{"formula": "tetragonal AgScZn6", "sg": "P4/mmm, tetragonal", "xc": "SevenNet-0 (machine-learned potential)", "remark": "doubtful: it relaxed to a cell whose proportions differ from the given one's by over 8%", "formation enthalpy [eV atom⁻¹]": -0.19}
{"formula": "monoclinic AgAlCu4", "sg": "C2/m, monoclinic", "xc": "r²SCAN", "formation enthalpy [eV atom⁻¹]": -0.05}
{"formula": "orthorhombic Au8TaV3", "sg": "Immm, orthorhombic", "xc": "HISS", "magnetic moment [μB per atom]": 0.59}
{"formula": "CaCu4P2", "sg": "R-3m", "xc": "r²SCAN", "near-Fermi-level density of states (DOS, window half-width ≈ 0.2 eV) [states/eV per atom]": 0.179}
{"formula": "Ni7CoIn4", "sg": "P-6m2", "xc": "GGA-PBEsol", "formation enthalpy [eV atom⁻¹]": 0.00}
{"formula": "BaBe2CdB2O6F2", "sg": "P-3", "xc": "HSE", "formation enthalpy [eV atom⁻¹]": -2.82}
{"formula": "triclinic C4H8N10O8", "sg": "P-1, triclinic", "xc": "RS-DDH", "calculated direct band gap [eV]": 5.257}
{"formula": "orthorhombic CrO3Si", "sg": "Pmma, orthorhombic", "xc": "DD-r2SCANH", "remark": "not the ground state", "magnetic moment [μB per atom]": 0.80}
{"formula": "rhombohedral CoPd", "sg": "R-3m, rhombohedral", "case": "at p = 9 GPa", "xc": "GGA-PBEsol", "length of lattice vector a [angstrom]": 2.604, "unit-cell edge length c [angstrom]": 12.52, "density [g/cm^3]": 11.20, "average distance from each atom to its closest neighbor [angstrom]": 2.572, "shortest Pd–neighbor distance in the first coordination shell [angstrom]": 2.572, "longest Pd–X distance (X = first-shell neighbor) [angstrom]": 2.604}
{"formula": "LuTaSe4", "sg": "P2/c", "xc": "r²SCAN", "density [g/cm^3]": 7.576, "average distance from each atom to its closest neighbor [angstrom]": 2.564, "length of lattice vector a [angstrom]": 6.473, "b-axis lattice constant [angstrom]": 6.946, "unit-cell edge length c [angstrom]": 6.726, "lattice angle β of the conventional cell [deg]": 103.1}
{"formula": "tetragonal AgCrPd2", "sg": "P4/mmm, tetragonal", "case": "at p = 8 GPa", "xc": "rVV10", "m_L (most magnetic element) [μ_B]": 0.015}
{"formula": "monoclinic CoNi5Pd3Pt", "sg": "Pm, monoclinic", "xc": "r²SCAN", "magnetic moment [μB per atom]": 0.75}
{"formula": "ilmenite-type MgSnO3", "sg": "R-3", "xc": "DD-RSH-CAM", "calculated band gap E_g [eV]": 5.84, "experimental value": "MgSnO3 (phase not stated): optical gap 3.38 eV (film, direct allowed, spray-deposited from 1:1 Mg:Sn solution, annealed at 500 C, Tauc plot)"}
{"formula": "Cr5B3", "sg": "I4/mcm", "case": "+2.25% shear strain between [001] and [100]", "xc": "GGA-PBEsol", "near-Fermi-level density of states (DOS, window half-width ≈ 0.4 eV) [states/eV per atom]": 0.797, "ΔE vs. the undeformed cell [meV atom⁻¹]": 3.190, "shear stress τ [GPa]": 5.052}
{"formula": "orthorhombic Cd2LaPt", "sg": "Cmcm, orthorhombic", "xc": "GGA-PBEsol", "formation enthalpy [eV atom⁻¹]": -0.67}
{"formula": "tetragonal Ag3PdSc4", "sg": "P4/mmm, tetragonal", "xc": "AM05", "near-Fermi-level density of states (DOS, window half-width ≈ 0.2 eV) [states/eV per atom]": 0.840}